Calculated properties

According to TM, Pd7Pt2(11-20) surface [P-31m] (9.5 Å thick film) (remark: doubtful: it includes the strain energy of another functional's geometry) has a surface energy per unit area of 2.18 J m⁻².